Computed values

Sr2ZrRuO6 [P4/mmm], uniaxially strained by -1.5% along [001], zero transverse strain / PBEsol (remark: doubtful) / near-Fermi-level density of states (DOS, window half-width ≈ 0.2 eV) 0.410 states/eV per atom / highest spin moment of any atom 0.218 Bohr magnetons / strain energy 3.388 meV atom⁻¹
Sb2S2Te [I4/mmm], pressurized to 3 GPa / PBE (remark: doubtful) / near-Fermi-level density of states (DOS, window half-width ≈ 0.2 eV) 0.125 states/eV per atom
hexagonal close-packed Ag, starting from hexagonal close packing / SCC-DFTB (tight binding) / near-Fermi-level density of states (DOS, window half-width ≈ 0.2 eV) 0.354 states/eV per atom / mean Fermi speed 11.10 10⁵ m/s / total energy with respect to the P63/mmc structure 1.64 meV atom⁻¹
LiNiGa2 [Fm-3m] / PBE / near-Fermi-level density of states (DOS, window half-width ≈ 0.2 eV) 0.266 states/eV per atom / mean Fermi speed 9.142 10⁵ m/s
Pb2SbVO6 [Amm2], +2% [010] uniaxial strain / LDA / near-Fermi-level density of states (DOS, window half-width ≈ 0.2 eV) 0.349 states/eV per atom / electron spin polarization in an energy window around EF 82.94 % / highest spin moment of any atom 1.245 Bohr magnetons
NbWSSe3 [P3m1], biaxially strained by +3% in the (0001) plane / r2SCAN / near-Fermi-level density of states (DOS, window half-width ≈ 0.2 eV) 0.500 states/eV per atom
TaTi3Si3Ge [Pm] / r2SCAN / near-Fermi-level density of states (DOS, window half-width ≈ 0.2 eV) 0.444 states/eV per atom
rock salt InN / BLYP (remark: doubtful) / near-Fermi-level density of states (DOS, window half-width ≈ 0.2 eV) 0.051 states/eV per atom